{"formula": "PtMo₂Ti", "sg": "P4₂/mmc, tetragonal", "xc": "EAM (force field)", "remark": "without LO-TO splitting", "maximum zone-center phonon frequency (no LO-TO splitting) [cm^-1]": 464}
{"formula": "NbTaSi", "sg": "Fmmm, orthorhombic", "xc": "r2SCAN", "remark": "without LO-TO splitting", "maximum zone-center phonon frequency (no LO-TO splitting) [cm^-1]": 427}